Computed values

According to PBEsol ΔSCF on r²SCAN+rVV10 geometries, a surface C atom (bonded to 3 C, and to Hf of the adsorbate; 0.1 Å above the adsorbate-free surface's top heavy atom) beside the adsorbed product of the step C-H* + Hf(NMe2)4 → C-Hf(NMe2)3* + HNMe2 on diamond (111) capped by a monolayer of H, one on each top C (coverage 1.14 × 10¹⁴ cm⁻²) (remark: its lab check passed, but had no case like this; the product may have lower forms) has a C 1s core-level binding energy (CLBE, from the surface's pre-adsorption vacuum level, aligned to one measured peak) of 287.15 eV and a C 1s relative binding energy (substrate line set to zero) of -1.23 eV.

At the r²SCAN-D4//ωB97X-D3(BJ) level, gaseous SeMe(NHtBu) (name: (tert-butylamido)(methyl)selenium) (remark: not checked against measurements; an electronic state is unsure; the ion is at best metastable) shows a vertical detachment energy of the anion (weakly bound fragments) of 2.22 eV.

According to harmonic transition-state theory on r²SCAN+rVV10//rev-vdW-DF2, CH₃CH(CH₂)CH₃ ligand loss, Al(CH₃CH(CH₂)CH₃)2(C5H5)(ads) → Al(CH₃CH(CH₂)CH₃)(C5H5)(ads) + CH₃CH(CH₂)CH₃(ads), on the Al-terminated NiAl(100) surface (remark: the same calculation in rev-vdW-DF2 missed its lab check on barriers; an adsorbate's ring lies on the surface, and has nearly left its metal) has a log10(k_rev/s⁻¹) at 300 °C, per site at unit coverages of 2.8.

According to HISS, a near-interface O vacancy with added NH, for a-Al₂O₃ on a-InGaZnO₄ (1.5 angstroms inside the InGaZnO₄ (amorphous) from interface 1) (remark: one site in one model; the passivant doesn't stay bonded at the defect; includes a wider rearrangement of the stack; an unsure charge correction; the same calculation in HSE06 missed its lab check) has a (+6/+5) charge transition level above the VBM of amorphous InGaZnO₄ of 1.86 eV and a (+5/+2) charge transition level above the VBM of amorphous InGaZnO₄ of 2.26 eV.

At the rev-vdW-DF2 level, HI adsorbed on Rh(111) precovered with 3.0 PF3 per nm² (1.01 nm² cell) shows a nearest surface Rh distance from adsorbate I of 2.65 Å and a d(I–H) in the adsorbate of 1.69 Å.

At the DFT (r2SCAN) level, Pd2Si [P-62m] (Fe2P-type structure, in shear on (01-10) along [0001], other stresses relaxed) (remark: past the first instability in r2SCAN) shows a stiffness of the softest long-wavelength acoustic mode at a shear strain of 10.5% of -39.3 GPa and a stiffness of the softest long-wavelength acoustic mode at a shear strain of 15.8% of -136.2 GPa.

According to LAK on r²SCAN geometries, a Zn atom (neighbours O at 1.90, 1.98 and 2.04 Å; H at 1.72 Å; nearest metal Ga at 2.91 Å; 1.72 Å from the defect) at interstitial H (charge -1; as H on metal; nearest metals Zn at 1.7 Å, Zn at 1.7 Å, Ga at 2.5 Å, Ga at 3.1 Å and Ga at 3.3 Å) in non-crystalline Ga-Zn oxide of metal composition Ga:Zn = 2:1 (remark: such values missed their lab check; a learned potential made the glass; usually not the lowest form at this charge; includes a lasting rearrangement of the glass) has a C_Q(⁶⁷Zn) of 13.3 MHz and a quadrupole asymmetry parameter η of 0.75.

At the ωB97M-V/C-PCM//B3LYP-D4 level, H₂O₂-induced Ge–Ge bond oxidation in a GeH₂(GeH₃)-GeH₃ cluster modeling elemental Ge under aqueous conditions (c(etchant) = 1 mol dm⁻³, one-step oxidation, no extra explicit water molecules) (remark: this method missed its lab check; a closed shell was kept, though an open one is lower; B3LYP-D4 and ωB97M-V disagree, so the saddle may be misplaced; probably too high, as this functional overestimates saddles with a long O-O bond; ωB97M-V's barriers for Ge and SiGe are far above those from measured etch rates) shows a ΔG‡ at 25 °C (maximum rise in G from the reactants or any prior minimum) of 193.5 kJ/mol and a common logarithm of the transition-state theory (TST) rate per bond per second in 1 molar etchant at 25 °C of -21.1.

According to r²SCAN+rVV10 on rescaled r²SCAN geometries, iodine trapped by the aluminum vacancy in TiAlN₂ [I4₁/amd, tetragonal] (I next to 6 N and 1 Ti, one Ti atom moved from its own site to a site of Al, including the vacancy's formation, I taken from I2 gas, removed Al referred to the pure element) (remark: not checked against measurements) has a solution energy without ZPE correction of 11.30 eV and a dissolution energy with r2SCAN zero-point correction of 11.33 eV.

According to PBEsol on r²SCAN+rVV10 geometries, perovskite BaZrO3 with 1 Al for Zr and 1 F for O in 8 formula units (lowest arrangement found, stress-free, space group P4, pseudocubic axes a ≤ b ≤ c) (remark: not checked against measurements; its symmetry isn't settled) has a site-averaged aa component of the Al Born effective charge tensor of 3.83 e, an average Born effective charge of Al along the b axis of 3.83 e, a Born effective charge along c averaged over all Al ions of 3.23 e, a site-averaged aa component of the O Born effective charge tensor of -2.87 e, an average Born effective charge of O along the b axis of -2.87 e and a Born effective charge along c averaged over all O ions of -2.79 e.

According to PBEsol on HSE06 geometries, vanadium at the aluminum position in AlN (charge 0, spin 1, about C3v symmetry, nucleus: Al with 4 N at 1.88 to 1.90 Å, 3.05 Å from the atom with the most spin, mean of 3 alike) has an aluminum-27 nuclear quadrupole coupling eQV_zz/h of 1.81 MHz and a spin density integrated over the atom's Voronoi cell of 0.006 electrons.

According to rev-vdW-DF2, CH₃O adsorbed at Ru(0001) with 3.1 nm⁻² of pre-adsorbed Me-amd (1.59 nm² cell, Me-amd: N,N'-dimethylacetamidinate) (remark: this method missed its lab check on clean surfaces) has a formation energy E_f with respect to gaseous CH₄, H₂O and H₂ of 1.08 eV.